Calculated properties

Formula, Space group, Functional, Remark, Result
TiSiC2, "P6_3mc, #186", PBEsol, -, hole mass (harmonic mean over directions) 0.736 m_e; shear modulus (Hill average) 76.32 GPa; Young's modulus (Hill average) 201.5 GPa; elastic constant C11 343.1 GPa; elastic constant C12 123.9 GPa
cesium dichlorobromide (CsBrCl2), "R-3m, #166", vdW-DF2, -, hole mass (harmonic mean over directions) 2.287 m_e; shear modulus (Hill average) 6.70 GPa; Young's modulus (Hill average) 17.45 GPa; elastic constant C11 25.19 GPa; elastic constant C12 10.86 GPa
MgZrIrGa, F-43m, LDA, -, hole mass (harmonic mean over directions) 0.533 m_e; shear modulus (Hill average) 54.41 GPa; Young's modulus (Hill average) 146.7 GPa; elastic constant C11 187.4 GPa; elastic constant C12 147.7 GPa
KAgSnCl6, "P312, #149", TASK, doubtful, hole mass (harmonic mean over directions) 4.990 m_e
Ga5AlSb5As, "P3m1, #156", r2SCAN, doubtful: the gap is so narrow that the bands may be inverted, hole mass (harmonic mean over directions) 0.104 m_e
Zn3SSeTe, "Imm2, #44", r2SCAN, -, hole mass (harmonic mean over directions) 0.293 m_e
Pb4SSeTe2, "P3m1, #156", PBEsol, -, hole mass (harmonic mean over directions) 0.304 m_e; elastic constant C11 45.50 GPa; elastic constant C12 50.08 GPa; elastic constant C13 9.66 GPa; elastic constant C33 96.85 GPa
aluminum vanadate (AlVO4), "C2/m, #12", PBEsol, doubtful: two programs disagree under PBEsol, hole mass (harmonic mean over directions) 4.065 m_e
BaMgC4, Cmmm, SCAN, -, hole mass (harmonic mean over directions) 1.326 m_e
TiIrBi, "F-43m, #216", r2SCAN, -, hole mass (harmonic mean over directions) 0.363 m_e; shear modulus (Hill average) 52.10 GPa; Young's modulus (Hill average) 140.2 GPa; elastic constant C11 224.6 GPa; elastic constant C12 115.5 GPa
In2SnSi3O11, "P1, #1", rVV10, -, hole mass (harmonic mean over directions) 5.514 m_e; shear modulus (Hill average) 29.25 GPa; Young's modulus (Hill average) 74.99 GPa; Poisson's ratio (Hill average) 0.282
CdInGaSiO6, "R3, #146", PBEsol, doubtful, hole mass (harmonic mean over directions) 2.153 m_e
HgCdZn2Te4, "P-4m2, #115", mTASK, -, hole mass (harmonic mean over directions) 0.219 m_e
K3RbPd2H4, "Amm2, #38", rev-vdW-DF2, -, hole mass (harmonic mean over directions) 1.278 m_e
LaCoH6, "R-3m, #166", r2SCAN, doubtful, hole mass (harmonic mean over directions) 8.755 m_e
MgAgCl3, "R-3, #148", LDA, doubtful, hole mass (harmonic mean over directions) 1.716 m_e
Sr4SeTe2S, "Cmmm, #65", r2SCAN, -, hole mass (harmonic mean over directions) 0.430 m_e; highest zone-centre vibration of the computed cell 175.3 cm⁻¹; energy of mixing from Sr4SeTe3 and Sr4SeS3 in the Cmmm structure 58.22 meV/atom
Sn3Pb2SeTe4, "C2/m, #12", r2SCAN, -, hole mass (harmonic mean over directions) 0.064 m_e; highest zone-centre vibration of the computed cell 118.2 cm⁻¹; energy of mixing from Pb5SeTe4 and Sn5SeTe4 in the C2/m structure 4.186 meV/atom
IrInS, "Pmn2_1, #31", AM05, -, hole mass (harmonic mean over directions) 0.573 m_e
Cs2Au2HfSe3S, "P1, #1", rev-vdW-DF2, doubtful, hole mass (harmonic mean over directions) 0.663 m_e
strontium metavanadate (SrV2O6), "C2/m, #12", HSE06, doubtful, hole mass (harmonic mean over directions) 3.289 m_e
Cd2Pb2SSe3, "P3m1, #156", TASK, -, hole mass (harmonic mean over directions) 0.820 m_e
Sn2F3Br, "Cmcm, #63", r2SCAN+SOC, -, hole mass (harmonic mean over directions) 0.799 m_e
Li2AgCl3, "Immm, #71", PBEsol, -, hole mass (harmonic mean over directions) 1.215 m_e